Simulation summary

- 3C-SiC (F-43m), Fe on C's site: r²SCAN d_min(Fe–Si), q = 0 2.05 Å, Δr(Fe) from the lattice site, q = 0 1.20 Å